{"formula": "O₄RhTa", "sg": "#109", "xc": "r²SCAN", "shear elastic modulus [GPa]": 94.1, "elastic modulus [GPa]": 251}
{"formula": "BeGeHf", "sg": "#194", "xc": "r²SCAN", "shear elastic modulus [GPa]": 112, "elastic modulus [GPa]": 268}
{"formula": "Na4B5C5", "sg": "Cm", "xc": "r²SCAN", "shear elastic modulus [GPa]": 76, "elastic modulus [GPa]": 191}
{"formula": "gallium(III) telluride", "sg": "#122", "xc": "r2SCAN+rVV10", "shear elastic modulus [GPa]": 21, "elastic modulus [GPa]": 53}
{"formula": "B₃C₅Li₄", "sg": "#25", "xc": "r²SCAN", "shear elastic modulus [GPa]": 139, "elastic modulus [GPa]": 328}
{"formula": "Au₃Cu₃Ta₂Te₈", "sg": "#160", "xc": "r2SCAN+rVV10", "shear elastic modulus [GPa]": 21, "elastic modulus [GPa]": 52}
{"formula": "SrIrO4", "sg": "Cm", "xc": "r²SCAN", "shear elastic modulus [GPa]": 17, "elastic modulus [GPa]": 47}
{"formula": "CoHSiSr", "sg": "#129", "xc": "r²SCAN", "shear elastic modulus [GPa]": 47, "elastic modulus [GPa]": 115}
{"formula": "Hg₂Ni₃O₈Te", "sg": "#13", "xc": "r2SCAN+U", "shear elastic modulus [GPa]": 26, "elastic modulus [GPa]": 71}
{"formula": "Co3PtGa4", "sg": "P4/mmm", "xc": "r²SCAN", "shear elastic modulus [GPa]": 66, "elastic modulus [GPa]": 176}
{"formula": "sodium bismuth sulfide", "sg": "#166", "xc": "r²SCAN", "shear elastic modulus [GPa]": 28, "elastic modulus [GPa]": 70}
{"formula": "AlCl₂Te₂Y", "sg": "#13", "xc": "r²SCAN", "shear elastic modulus [GPa]": 7, "elastic modulus [GPa]": 17}
{"formula": "InKSb₄", "sg": "#43", "xc": "r2SCAN+rVV10", "shear elastic modulus [GPa]": 13, "elastic modulus [GPa]": 35}
{"formula": "CaF₂₄Ni₈", "sg": "#155", "xc": "r²SCAN", "shear elastic modulus [GPa]": 39, "elastic modulus [GPa]": 96}
{"formula": "COY₃", "sg": "#12", "xc": "r²SCAN", "shear elastic modulus [GPa]": 61, "elastic modulus [GPa]": 151}
{"formula": "ordered LiTa₀.₁₂₅Nb₀.₈₇₅O₃", "sg": "#146", "xc": "r²SCAN", "shear elastic modulus [GPa]": 70, "elastic modulus [GPa]": 176}
{"formula": "C₄I₂Y₃", "sg": "#12", "xc": "r2SCAN+D4", "shear elastic modulus [GPa]": 15, "elastic modulus [GPa]": 40}
{"formula": "Na₂S₃Sn₂", "sg": "#199", "xc": "r2SCAN+rVV10", "shear elastic modulus [GPa]": 10, "elastic modulus [GPa]": 26}
{"formula": "AsMnNi", "sg": "#62", "xc": "r²SCAN", "shear elastic modulus [GPa]": 40, "elastic modulus [GPa]": 108}
{"formula": "Cu21OTe16", "sg": "Pm", "xc": "r²SCAN", "shear elastic modulus [GPa]": 17, "elastic modulus [GPa]": 46}
{"formula": "C₂SiV₅", "sg": "#140", "xc": "r²SCAN", "shear elastic modulus [GPa]": 184, "elastic modulus [GPa]": 446}
{"formula": "GeHfTe", "sg": "#129", "xc": "r²SCAN", "shear elastic modulus [GPa]": 33, "elastic modulus [GPa]": 78}
{"formula": "BaRe4B4", "sg": "P42/n", "xc": "r²SCAN", "shear elastic modulus [GPa]": 113, "elastic modulus [GPa]": 292}
{"formula": "ordered MgTe₀.₇₅Se₀.₂₅", "sg": "#115", "xc": "r2SCAN+rVV10", "shear elastic modulus [GPa]": 14, "elastic modulus [GPa]": 37}